Simulation summary

1. orthorhombic Mo$_2$Re (space group Fmmm, no. 69): GGA-PBEsol heat of formation 0.07 eV per atom
2. rhombohedral MoSi$_4$C$_5$ (space group R3m, no. 160): GGA-PBEsol heat of formation -0.05 eV per atom
3. CrSi (space group P213): PET-OMat-S (machine-learned potential) heat of formation -0.29 eV per atom [experimental value: formation enthalpy -12.7 kcal/mol, or -0.275 eV/atom (298 K)]
4. rhombohedral AlCu (space group R$\bar{3}$m, no. 166): DFT-LDA (remark: doubtful: it includes the strain energy of another functional's geometry) heat of formation -0.12 eV per atom [experimental value: AlCu (C2/m): formation enthalpy -0.212 eV/atom (298 K)]
5. orthorhombic ordered Ni$_2$Ge$_{0.5}$Si$_{0.5}$ (space group Pmn2$_1$, no. 31): GGA-PBEsol heat of formation -0.49 eV per atom
6. AlBiO3 (space group R-3): r²SCAN heat of formation -2.27 eV per atom
7. rhombohedral ordered Ge$_{0.5}$Sn$_{0.5}$C (space group R3m, no. 160): PET-OMat-S (machine-learned potential) heat of formation 0.68 eV per atom
8. trigonal NiCuAl$_3$ (space group P3m1, no. 156): GGA-PBE (remark: doubtful: it includes the strain energy of another functional's geometry) heat of formation -0.42 eV per atom
9. InGaSb2 (space group P3m1): GGA-PBEsol (remark: doubtful: it includes the strain energy of another functional's geometry) heat of formation -0.07 eV per atom
10. monoclinic ordered Hf$_{0.5}$Ti$_{0.5}$Si (space group P2$_1$/m, no. 11): GGA-PBEsol (remark: doubtful: it includes the strain energy of another functional's geometry) heat of formation -0.85 eV per atom
11. anatase IrO2 (space group I41/amd): MACE-MPA-0 (machine-learned potential) heat of formation -0.69 eV per atom [experimental value: IrO2 (P42/mnm): formation enthalpy -241.5 kJ/mol (298 K)]
12. orthorhombic Sr$_3$ZrHf$_2$O$_9$ (space group Cmmm, no. 65): DFT-LDA heat of formation -3.73 eV per atom
13. GeSiO4 (space group Pmmm): SevenNet-0 (machine-learned potential) heat of formation -2.10 eV per atom
14. orthorhombic ordered Al$_{0.5}$In$_{0.5}$P$_{0.25}$As$_{0.75}$ (space group Pmm2, no. 25): GGA-PBE heat of formation -0.36 eV per atom
15. NbSe2 (space group P63/mmc), sheet, 1 layer: PBE+D3(BJ) heat of formation -0.73 eV per atom
16. Fe2P-type Pd$_2$Ge: r²SCAN (remark: doubtful: it includes the strain energy of another functional's geometry) heat of formation -0.52 eV per atom
17. rhombohedral Mg$_6$P$_3$BrCl$_2$ (space group R32, no. 155): GGA-PBE heat of formation -0.84 eV per atom
18. ZrP2 (space group Pnma): GGA-PBEsol heat of formation -1.10 eV per atom
19. cubic SrPb$_3$ (space group Pm$\bar{3}$m, no. 221): GGA-PBE heat of formation -0.35 eV per atom
20. trigonal NbMoC$_2$ (space group P$\bar{3}$m1, no. 164): PET-MAD-S 1.6 (machine-learned potential) heat of formation -0.13 eV per atom
21. Sn2SiGeSe4S4, sheet: PBEsol+D3(BJ) heat of formation -0.34 eV per atom
22. sodalite-type Ca$_4$Al$_6$O$_{13}$: r²SCAN (remark: doubtful: it includes the strain energy of another functional's geometry) heat of formation -3.32 eV per atom
23. Mg4SnGeSi2N8 (space group P1): rev-vdW-DF2 (remark: doubtful: it includes the strain energy of another functional's geometry) heat of formation -0.95 eV per atom
24. orthorhombic Al$_2$SiO$_5$ (space group Pnnm, no. 58): DFT-LDA (remark: doubtful: it includes the strain energy of another functional's geometry) heat of formation -3.26 eV per atom [experimental value: formation enthalpy -2589.9 kJ/mol (andalusite, 298.15 K)]